First-principles data

crystal	symmetry	case	theory	remark	smallest-magnitude principal value of the ⁶⁹Ga hyperfine tensor [MHz]	⁶⁹Ga principal hyperfine coupling constant (second largest in magnitude) [MHz]	largest-magnitude principal value of the ⁶⁹Ga hyperfine tensor [MHz]
IGZO	P2/m	Fe incorporated on the Ga sublattice, Ga and Zn ordered in rows, charge +1, spin 2, about Cs symmetry, nucleus: Ga with 4 O at 1.87 to 1.91 Å, 3.1 Å from the atom with the most spin	HSE06	the isotropic part lacks core polarization	6.80	6.93	9.72